First-principles data

formula; space group; system; theory; mean distance to the nearest neighbour [Å]; distance between the film's outermost nuclei [Å]; shortest distance between two atoms [Å]
monoclinic hafnium(IV) oxide; No. 14; (010) surface plane, d_slab = 7.7 Å; DFT-PBEsol; 1.997; 6.711; 1.900
ordered Hf₀.₅Ti₀.₅O₂; No. 4; (100) surface plane, d_slab = 4.9 Å; DFT-PBE; 1.918; 4.163; 1.779
TiMo₅; No. 10; (100) surface plane, d_slab = 10.9 Å; DFT-PBEsol; 2.592; 9.530; 2.454
PtNiGeSi; No. 11; (010) surface plane, d_slab = 5.4 Å; DFT-PBE; 2.328; 3.709; 2.239